First-principles data

r2SCAN run on Ga3IrTa2 (P63/mmc, hexagonal) finished: cell length a = 5.107 Å, c-axis length = 8.057 Å
PBEsol run on Ni9Mn2Sb (P4/mmm, tetragonal), tin incorporated on the antimony sublattice, substitution level 1/4 finished: cell length a = 3.582 Å, c-axis length = 10.61 Å, average nearest-neighbor distance at the 12-coordinate dopant site = 2.583 Å, volume change per atom = -0.054 %
r2SCAN run on L12 TiAl3 (Pm-3m), Nb substituting for Ti, 1 in 8 finished: cell length a = 3.959 Å, average nearest-neighbor distance at the 12-coordinate dopant site = 2.814 Å, volume change per atom = 0.190 %
r2SCAN run on Zn2Ba2AsSbF2 (P4mm, tetragonal), gold incorporated on the zinc sublattice, substitution level 1/8 finished: cell length a = 4.322 Å, c-axis length = 9.783 Å, average nearest-neighbor distance at the 8-coordinate dopant site = 2.870 Å, volume change per atom = 0.115 %
r2SCAN run on Pd6InSb (P-6m2) finished: cell length a = 5.678 Å, c-axis length = 4.599 Å
HSE06 run on LiScPdGe (F-43m), Lu substituting for Sc, 12.5% Lu finished: cell length a = 6.276 Å, average nearest-neighbor distance at the 8-coordinate dopant site = 2.769 Å, volume change per atom = 0.999 %
r2SCAN run on ordered InAs0.25Sb0.75 (C2/m, monoclinic) finished: cell length a = 14.22 Å, lattice parameter b = 4.193 Å, c-axis length = 7.337 Å, mass density = 6.942 g cm⁻³, average nearest-neighbour interatomic distance = 2.918 Å, β (conventional cell) = 100.3 degrees
r2SCAN run on wurtzite ZnS (P63mc, hexagonal), selenium incorporated on the zinc sublattice, substitution level 1/18 finished: cell length a = 3.815 Å, c-axis length = 6.351 Å, average nearest-neighbor distance at the 4-coordinate dopant site = 2.644 Å, volume change per atom = 2.278 %
HSE06 run on Zn4CdSe2Te3 (Cm, monoclinic) finished: cell length a = 22.19 Å, lattice parameter b = 4.283 Å, c-axis length = 6.061 Å, mass density = 5.477 g cm⁻³, average nearest-neighbour interatomic distance = 2.563 Å, β (conventional cell) = 105.7 degrees
r2SCAN run on Pd3Ti (I4/mmm, tetragonal), copper incorporated on the palladium sublattice (site 2 of 2), substitution level 1/24 finished: cell length a = 3.876 Å, c-axis length = 7.850 Å, average nearest-neighbor distance at the 12-coordinate dopant site = 2.727 Å, volume change per atom = -0.627 %
r2SCAN run on Al2Ga2AsSb3 (P-4m2, tetragonal), indium incorporated on the gallium sublattice, substitution level 1/8 finished: cell length a = 4.295 Å, c-axis length = 12.12 Å, average nearest-neighbor distance at the 4-coordinate dopant site = 2.719 Å, volume change per atom = 1.293 %
r2SCAN run on MoW4Nb3 (P4/mmm, tetragonal) finished: cell length a = 3.208 Å, c-axis length = 12.86 Å